Computed values

[GGA-PBE] TiO₂, (110)-oriented slab, about 10 Å thick, with sulfur in place of the outermost oxygen: mean NN distance = 1.983 Å, vertical distance between the top and bottom atoms = 10.42 Å, distance from a substituent to the closest unsubstituted atom of the slab = 2.378 Å
[GGA-PBEsol] monoclinic CoNiB₂ (space group P2₁/m), (001) face, slab thickness = 10.7 Å: mean NN distance = 1.919 Å, film thickness t from the outermost nuclear positions = 9.456 Å, minimum interatomic distance = 1.779 Å
[GGA-PBEsol] tetragonal CoNi₃ (space group I4/mmm), (100) face, slab thickness = 6.9 Å: mean NN distance = 2.389 Å, film thickness t from the outermost nuclear positions = 5.117 Å, minimum interatomic distance = 2.367 Å
[GGA-PBEsol] NiSi (space group Pmmn), (110) surface, 8.8 Å film: mean NN distance = 2.299 Å, film thickness t from the outermost nuclear positions = 6.687 Å, minimum interatomic distance = 2.275 Å
[GGA-PBE] fluorite-type CoSi₂, (110) face, slab thickness = 7.6 Å: mean NN distance = 2.309 Å, film thickness t from the outermost nuclear positions = 5.764 Å, minimum interatomic distance = 2.308 Å
[GGA-PBEsol] rhombohedral Ag₂ClBr (space group R3̄m), (112̄0) face, slab thickness = 5.9 Å: mean NN distance = 2.702 Å, film thickness t from the outermost nuclear positions = 4.083 Å, minimum interatomic distance = 2.637 Å
[GGA-PBE] orthorhombic NaTaO₃ (space group Pnma), (001) face, slab thickness = 5.5 Å: mean NN distance = 1.978 Å, film thickness t from the outermost nuclear positions = 4.722 Å, minimum interatomic distance = 1.819 Å
[GGA-PBEsol] tetragonal CoNiCu (space group I4mm), (110) face, slab thickness = 8.7 Å: mean NN distance = 2.400 Å, film thickness t from the outermost nuclear positions = 6.993 Å, minimum interatomic distance = 2.354 Å
[r²SCAN] monoclinic KSbS₂ (space group C2/c), (001) face, slab thickness = 11.7 Å: mean NN distance = 2.608 Å, film thickness t from the outermost nuclear positions = 9.161 Å, minimum interatomic distance = 2.350 Å
[rev-vdW-DF2] tetragonal Ni₂SSe (space group P4mm), 2D sheet, number of layers: 5: mean NN distance = 2.239 Å, vertical distance between the top and bottom atoms = 22.00 Å, average layer-to-layer distance = 4.864 Å
[GGA-PBEsol] tetragonal Li₂Sn₅ (space group P4/mbm), (100) face, slab thickness = 15.3 Å: mean NN distance = 2.974 Å, film thickness t from the outermost nuclear positions = 13.90 Å, minimum interatomic distance = 2.900 Å
[r²SCAN] elpasolite K₂NaAlF₆, (110) face, slab thickness = 11.5 Å: mean NN distance = 2.024 Å, film thickness t from the outermost nuclear positions = 10.83 Å, minimum interatomic distance = 1.752 Å
[GGA-PBEsol] Hf₂SnO₆, 2D sheet: mean NN distance = 2.079 Å, vertical distance between the top and bottom atoms = 1.965 Å, a-axis length = 3.203 Å, b-axis lattice constant = 16.73 Å, average nearest-neighbor distance around O (CN = 3) = 2.093 Å
[GGA-PBEsol] rhombohedral TlSbPBr (space group R3m), (112̄0) face, slab thickness = 6.0 Å: mean NN distance = 2.715 Å, film thickness t from the outermost nuclear positions = 5.559 Å, minimum interatomic distance = 2.472 Å
[GGA-PBEsol] monoclinic RuCoGeSi (space group P2₁), (100) face, slab thickness = 13.9 Å: mean NN distance = 2.356 Å, film thickness t from the outermost nuclear positions = 12.26 Å, minimum interatomic distance = 2.308 Å
[GGA-PBEsol] In₃GaSe₄, 2D sheet: mean NN distance = 2.548 Å, vertical distance between the top and bottom atoms = 5.369 Å, a-axis length = 7.850 Å, b-axis lattice constant = 13.60 Å, average nearest-neighbor distance around In (CN = 4) = 2.653 Å, average nearest-neighbor distance around Ga (CN = 4) = 2.514 Å
[GGA-PBE] Ta2NbGe6 (space group C222), (001) surface, 13.6 Å film: mean NN distance = 2.624 Å, film thickness t from the outermost nuclear positions = 11.80 Å, minimum interatomic distance = 2.576 Å
[rev-vdW-DF2] PbSe, (110) film, about 13 Å thick, with Cd for the outermost Pb: mean NN distance = 2.820 Å, vertical distance between the top and bottom atoms = 10.87 Å, distance from a substituent to the closest unsubstituted atom of the slab = 2.642 Å
[GGA-PBE] rhombohedral GaP (space group R3̄m), (0001) face, slab thickness = 12.9 Å: mean NN distance = 2.339 Å, film thickness t from the outermost nuclear positions = 10.46 Å, minimum interatomic distance = 2.282 Å
[GGA-PBEsol] rhombohedral MgCd₄Se₃Te₂ (space group R3m), (112̄0) face, slab thickness = 6.6 Å: mean NN distance = 2.620 Å, film thickness t from the outermost nuclear positions = 5.074 Å, minimum interatomic distance = 2.523 Å
[GGA-PBE] hexagonal TiNbN₂ (space group P6̄m2), (112̄0) face, slab thickness = 8.8 Å: mean NN distance = 2.089 Å, film thickness t from the outermost nuclear positions = 7.219 Å, minimum interatomic distance = 1.969 Å
[GGA-PBEsol] trigonal ScHf₂C₃ (space group P3̄m1), (101̄0) face, slab thickness = 11.3 Å: mean NN distance = 2.198 Å, film thickness t from the outermost nuclear positions = 10.00 Å, minimum interatomic distance = 2.104 Å
[GGA-PBE] monoclinic Co₄HfZrSi₄ (space group C2/m), (010) face, slab thickness = 7.5 Å: mean NN distance = 2.339 Å, film thickness t from the outermost nuclear positions = 5.942 Å, minimum interatomic distance = 2.205 Å
[PBE+D3(BJ)] rhombohedral Al₂SeS (space group R3m), 2D sheet, number of layers: 3: mean NN distance = 2.385 Å, vertical distance between the top and bottom atoms = 20.80 Å, average layer-to-layer distance = 7.989 Å
[LDA] hexagonal LuAuGe (space group P6₃mc), (112̄0) face, slab thickness = 8.7 Å: mean NN distance = 2.639 Å, film thickness t from the outermost nuclear positions = 6.885 Å, minimum interatomic distance = 2.546 Å
[GGA-PBE] SnGeH, sheet, with Cl for the outermost H: mean NN distance = 2.376 Å, vertical distance between the top and bottom atoms = 10.06 Å, distance from a substituent to the closest unsubstituted atom of the slab = 2.195 Å
[PBE+D3(BJ)] monoclinic HfTaSe₂Te₂ (space group Pm), 2D sheet, 1L: mean NN distance = 2.684 Å, vertical distance between the top and bottom atoms = 3.473 Å, a-axis length = 3.665 Å, b-axis lattice constant = 6.361 Å
[GGA-PBE] delta-Ni₂Al₃, (101̄0) face, slab thickness = 7.0 Å: mean NN distance = 2.381 Å, film thickness t from the outermost nuclear positions = 5.602 Å, minimum interatomic distance = 2.326 Å
[GGA-PBEsol] greenockite (CdS), (101̄0) face, slab thickness = 7.2 Å: mean NN distance = 2.445 Å, film thickness t from the outermost nuclear positions = 5.258 Å, minimum interatomic distance = 2.408 Å
[GGA-PBEsol] monoclinic TiTaAl₆ (space group C2/m), (010) face, slab thickness = 9.5 Å: mean NN distance = 2.690 Å, film thickness t from the outermost nuclear positions = 7.758 Å, minimum interatomic distance = 2.648 Å
[GGA-PBEsol] alpha-CuInSe₂, (110) face, slab thickness = 4.1 Å: mean NN distance = 2.421 Å, film thickness t from the outermost nuclear positions = 2.692 Å, minimum interatomic distance = 2.318 Å
[rev-vdW-DF2] tetragonal Fe₂SSe (space group P4mm), 2D sheet, number of layers: 3 (remark: doubtful): mean NN distance = 2.193 Å, vertical distance between the top and bottom atoms = 13.07 Å, average layer-to-layer distance = 5.228 Å